DFT results

* reaction [Co(H2O)6]²⁺ + C3H2O4²⁻ ⇌ [Co(C3H2O4)(H2O)4] + 2 H2O in aqueous solution, ligand, in any protonation state: malonate: LC-ωPBE-D3(BJ)/SMD//B3LYP-D4 with no outer waters (remark: the same calculation in ωB97M-V/SMD missed its lab check; the method's mean absolute error on like measurements is 8.8 log units) log K for binding at 25 °C 13.2
* OH adsorbed on bare Ta(110), coverage 0.81 per nm², intact: vdW-DF2 (remark: the same calculation in r2SCAN+rVV10 missed its lab check; at best metastable, as a reacted form is lower in r2SCAN+rVV10) E_slab+ads − E_slab − E_ads,free -4.72 eV
* the reaction Al(N(CH3)2)2(Cp)* → Al(N(CH3)2)2* + (Cp)* on Al/Ni-terminated NiAl(110): r2SCAN+rVV10//rev-vdW-DF2 (remark: the same calculation in rev-vdW-DF2 missed its lab check) forward barrier Ea,fwd, referenced to the adsorbed reactant 0.79 eV, saddle-point energy with respect to the gaseous reactant -1.90 eV
* tetragonal (P42/nmc) HfO2 with W on 12.5% of the cation sites and compensating vacancies on 6.25% of the cation sites, stress-free, one quasi-random Hf26W4O64 cell: r2SCAN+rVV10 (remark: the tetragonal cell is distorted, and is tetragonal only on average) average Born effective charge of W 6.61 e, average Born effective charge of Hf 5.32 e, average Born effective charge of O -2.57 e
* alpha-quartz SiO2 in P3221, F on O's site, charge +1, C1 symmetry, atom: the defect's F, with 2 Si as neighbours: r2SCAN highest single-atom vibrational wavenumber with all other atoms frozen 544 cm⁻¹, Einstein wavenumber along the intermediate principal axis (all other atoms fixed) 328 cm⁻¹, Einstein-oscillator wavenumber ν̃_E for one atom vibrating along its axis of smallest force constant in an otherwise rigid lattice 248 cm⁻¹
* a-InZnO (In:Zn = 5:1), O atom (bonded to 3 In and 1 Zn; 3.10 Å from the defect) at an O vacancy (charge +2; the missing O was bonded to 4 In; nearest metals In at 2.1 Å, In at 2.2 Å, In at 2.3 Å, In at 2.3 Å and In at 3.4 Å): r2SCAN (remark: not checked against measurements; a learned potential made the glass; includes a lasting rearrangement of the glass; without the cell's charged background, about 0.2 eV higher per unit of positive charge; with the core hole its sign may differ) O 1s BE shift (initial state only) vs. mean O BE of the defect-free film -0.27 eV, defect-induced initial-state shift in the O 1s binding energy of the same atom -0.15 eV
* clean In0.5Ga0.5As(110), reaction PH3(g) → PH2* + H* (dissociative adsorption; PH2 goes to the Ga atom and H to the As atom) at two bonded surface atoms (bare Ga and bare As), 1.46 nm² cell: HSE06-D3(BJ)//r2SCAN+rVV10 (remark: r2SCAN+rVV10 missed its lab check on barriers; one random arrangement of the alloy) activation barrier relative to the adsorbed state 1.39 eV, TS energy vs. separated reactants 0.49 eV, reverse barrier 1.15 eV
* the gas-phase reaction WF6 + cyclo[NHSiH2NHSiH2] → W(cyclo[NSiH2NHSiH2])F5 + HF, second reactant: a molecular model of a silazane ring of two Si; surface modeled: silicon nitride: ωB97X-D3(BJ) (remark: a structure keeps a stray imaginary mode) activation entropy at 298 K and 1 bar relative to the separated reactants on the singlet surface -165.5 J/(mol K), ΔZPE‡ (singlet, relative to separated reactants) 0.9 kJ/mol
* the gas-phase dissociation CrOCl2⁺ → CrOCl + Cl⁺: ωB97M-V//ωB97X-D3(BJ) (remark: not checked against measurements) ΔE_diss(0 K) 5.82 eV
* TiAl in P4/mmm, #123, freestanding 0.92-nm-thick (111)-oriented thin film, orientation relative to the four-atom cell axes, thickness of 4 atomic planes: r2SCAN (remark: magnetic here, unlike the bulk, perhaps spuriously) relaxed interlayer spacing d_1,2 (layers numbered from the top) 2.305 Å, relaxed interlayer spacing d_2,3 (layers numbered from the top) 2.321 Å, relaxed interlayer spacing d_3,4 (layers numbered from the top) 2.305 Å
* clean AlN(10-10) slab, F atom (bonded to W; F-W 1.87 Å) of intact adsorbed WF6, adsorbate coverage of 1.08 per nm²: HSE06 ΔSCF on r2SCAN+rVV10 geometries (remark: its lab check passed, but had no case like this; partly dissociated, with a bond stretched by over 18%; at best metastable, as a reacted form is lower; less sure, as electrons probably drifted into a level that the hole pulls down) binding energy Eb of the fluorine 1s level with respect to the vacuum level of the surface without adsorbates (calibrated to one measured line) 689.99 eV
* (401) twinning boundary in the β polymorph of Ga2O3: r2SCAN (remark: not checked against measurements) work of separation 1.61 J m-2